DFT results

According to PET-OMat-S (machine-learned potential), MnV₅B₈ (space group C2) (-1% biaxial strain in the (100) plane) has an E_strained − E_unstrained of 3.724 meV per atom and a mean in-plane stress (negative in compression) of -7.114 GPa.
According to PBEsol+SOC, MgSe₂ (space group Pa-3) (on the lattice of MgTe2) has a CBM effective mass of 0.62 m_0.
At the r2SCAN+rVV10 level, ScBi₃Ru₂O₉ (space group C2/m) shows a net magnetic moment μ of 0.15 μB per atom.
According to DFT (r2SCAN), ZrCrSi₄C₆ (space group Pmm2) (-2% uniaxial strain along [001]) has a theoretical energy gap of 0.00 eV.
At the DFT (r2SCAN) level, Ga3AlPBi3 (space group Pmm2) shows a Debye temperature (elastic) of 228.7 K.
At the TASK level, MgMnBr₆ (space group P312) (remark: doubtful: the gap is so narrow that the bands may be crossed or inverted) shows a theoretical energy gap of 0.13 eV.
According to TASK, Mg₂HgZnS₄ (space group Cm) has a median optical transition energy of 8.038 eV.
At the DFT (r2SCAN) level, Lu3Ru2Pt (space group P4/mmm) shows a theoretical energy gap of 0.00 eV.
According to DFT (r2SCAN), PdPtCu2O4 (space group P2/m) (-1% uniaxial strain along [001]) has a DOS within ~0.2 eV of EF of 0.727 states/eV per atom and a uniaxial stress σ (positive in tension) of -2.781 GPa.
According to DFT (r2SCAN), Li3BrI2 (space group Imm2) has a volume per atom of 29.8 Å³/atom.
According to rVV10, CS₂ (space group P4₂/mnm) (at 1 GPa) has a volume per atom of 23.4 Å³/atom.
At the DFT (LDA) level, GeSe (space group F-43m) shows an energy relative to the Pmma phase of 228.2 meV per atom.
At the TASK level, Ag₃AsS₃Te (space group R3m) shows a harmonic average of the effective mass of holes over crystal directions of 0.939 m_0.
At the hybrid DFT (HSE06) level, TiVO₄ (space group I4₁md) (+1% uniaxial strain along [100]) shows a max. atomic spin moment ms of 1.006 μ_B.
According to DFT-PBEsol, MgY₂GaO (space group P4/mmm) has a softest optical mode frequency at q = 0 (negative if unstable) of 110.8 cm⁻¹.
According to MACE-MPA-0 (machine-learned potential), CrRu₄ (space group I4/m) (remark: without LO-TO splitting) has a highest phonon wavenumber at q = 0 (without LO–TO splitting) of 187 cm⁻¹.
According to DFT (LDA), LiSeAsS (space group Cm) has a CBM effective mass of 0.08 m_0.
According to hybrid DFT (HSE06), Fe₂Pd₃Ni₃ (space group Pmmm) (-2% biaxial strain in the (001) plane) has a DOS within ~0.2 eV of EF of 0.285 states/eV per atom, a spin polarisation near the Fermi level of -29.24 % and a max. atomic spin moment ms of 3.584 μ_B.
According to r2SCAN+rVV10, HfMoPtS₆ (space group Cm) has an average Mo-site bond length (6 nearest neighbors) of 2.432 Å.
At the SCAN+rVV10 level, IrRh3Al12 (space group Imm2) shows a DOS within ~0.4 eV of EF of 0.218 states/eV per atom.
According to r2SCAN+rVV10, Ce2ZrO6 (space group P-3m1) (remark: doubtful) has a harmonic average of the effective mass of holes over crystal directions of 2.348 m_0.
At the hybrid DFT (HSE06) level, SrCaMg₄O₆ (space group C2/m) (+1.5% biaxial strain in the (001) plane) shows a longest Ca–neighbour distance in the first coordination sphere of 2.671 Å and a strain perpendicular to the (001) plane of -0.805 %.
At the DFT (r2SCAN) level, Zr4In2AlGa (space group Cmmm) (+1% biaxial strain in the (001) plane) shows a DOS within ~0.4 eV of EF of 0.611 states/eV per atom, an E_strained − E_unstrained of 2.733 meV per atom and a mean in-plane stress (negative in compression) of 2.110 GPa.
According to PET-MAD-S 1.6 (machine-learned potential), Li2InGa4 (space group C2/m) (remark: doubtful: it relaxed to a cell whose proportions differ from the given one's by over 8%) has a volume per atom of 18.5 Å³/atom.
According to r2SCAN+SOC, Cs3RhClF5 (space group Cm) (on the lattice of Rb3RhClF5) has a theoretical smallest valence-to-conduction band gap at the same k-point of 2.388 eV.
According to DFT (r2SCAN), Na₂GaI₃ (space group C2/c) has a volume per atom of 34.5 Å³/atom.
At the PET-OMAD-S (machine-learned potential) level, TiAu₄ (space group I4/m) (+1.5% uniaxial strain along [100]) shows an E_strained − E_unstrained of 0.973 meV per atom and a uniaxial stress σ (positive in tension) of 1.259 GPa.
At the N12 level, PdNiCuIn (space group Pmmm) (remark: without LO-TO splitting) shows a highest phonon wavenumber at q = 0 (without LO–TO splitting) of 219 cm⁻¹.
At the DFT (LDA) level, NaAlS₂ (space group R3m) shows an E_f of -1.24 eV per atom.
According to MACE-MPA-0 (machine-learned potential), Si5Se6 (space group C2/m) has a softest optical mode frequency at q = 0 (negative if unstable) of -40.49 cm⁻¹.
At the DFT (LDA) level, MgCdZnSnS₄ (space group I-4) shows a harmonic average of the effective mass of holes over crystal directions of 0.712 m_0.
According to hybrid DFT (HSE06), LaAuIn₅ (space group P4/mmm) has an E_f of -0.43 eV per atom.